Computed values

With BEEF-vdW, we obtain for Nb1 Pd4 Ta1 in Cmmm, no. 65 (-2% equibiaxial strain in (001)) a calculated bandgap of 0.00 eV.

With r2SCAN+D3(BJ), we obtain for Ag4 Cd1 Sc5 in P4/mmm, no. 123 a calculated bandgap of 0.00 eV.

With PBEsol+DMFT, we obtain for N1 Pt1 V3 in Pm$\bar{3}$m, no. 221 a calculated bandgap of 0.00 eV.

With PBEsol, we obtain for La3PtGa5 in P-62m a calculated bandgap of 0.00 eV.